Simulation summary

Within r²SCAN+U+rVV10, RbPbTiCl6 (space group P1) is found to have an energy above the hull (EAH) of 23 meV atom⁻¹, a D_calc of 3.87 g/cm^3 and a DFT+SOC formation energy of -1.787 eV atom⁻¹.

MnSnTeO6 (space group P-31c) was studied in r²SCAN+U, where its bulk modulus B0 equals 127 GPa.

C14H14AgN5O2 (space group P2/c) was studied in r²SCAN+rVV10 shifted to the HSE06 gap, where its zero-frequency electronic refractive index equals 1.87, its high-frequency relative permittivity equals 3.50, its index of refraction at 589 nm equals 1.97, its double refraction at long wavelengths equals 0.577, its birefringence at 589 nm equals 0.722 and its direct absorption edge (α = 1 μm⁻¹) equals 2.62 eV.

CdIn2Se2S2 (space group C2) was studied in r²SCAN+rVV10 shifted to the HSE06 gap, where its zero-frequency electronic refractive index equals 2.46, its high-frequency relative permittivity equals 6.07, its index of refraction at 589 nm equals 2.74, its double refraction at long wavelengths equals 0.042, its birefringence at 589 nm equals 0.134 and its direct absorption edge (α = 1 μm⁻¹) equals 2.19 eV.

Within r²SCAN+rVV10, C9H18N2O4 (space group P21) is found to have an electron effective mass mn* (density of states) of 4.2 m_e, an effective DOS Nc (T = 300 K) of 2.2e+20 cm^-3, a gap to the next-higher conduction band of 0.03 eV, an effective mass of holes of 7.5 m_e, a hole density-of-states effective mass of 9.8 m_e and a Nv at 300 K of 7.7e+20 cm^-3.

KAgRe2O8 (space group C2/m) was studied in r²SCAN + spin-orbit coupling, where its energy separation of the spin-split valence bands equals 0.00 meV, its valence-band spin-splitting strength αv equals 0.00 eV Å, its conduction band spin-splitting energy equals 0.00 meV and its linear spin-splitting coefficient of the conduction band equals 0.00 eV Å.

Pd6Cu5Ag (space group Cmmm) was studied in r²SCAN, where its minimum Pd–Cu interatomic distance equals 2.58 Å and its minimum Pd–Ag interatomic distance equals 2.71 Å.

In2TaNb2S6 (space group R32) was studied in r²SCAN+rVV10, where its In 5s PDOS per atom integrated over occupied states equals 1.6, its occupied In 5s band center relative to the Fermi level equals -3.74 eV, its In 5p PDOS per atom integrated over occupied states equals 1.2, its Ta 5d PDOS per atom integrated over occupied states equals 3.9, its Nb 4d PDOS per atom integrated over occupied states equals 4.2 and its S 3p PDOS per atom integrated over occupied states equals 4.4.